{"formula": "gaseous SnCl(NH2)⁺", "case": "doublet, cation of: amidochlorotin", "xc": "ωB97X-D3(BJ)", "q_Hirshfeld(Sn) [e]": 0.79, "q_Hirshfeld(Cl) [e]": -0.12, "amido ligand charge (Hirshfeld) [e]": 0.33, "Hirshfeld atomic spin population of tin": 0.02, "Hirshfeld atomic spin population of chlorine": 0.01, "Hirshfeld spin density on the amido ligand": 0.96}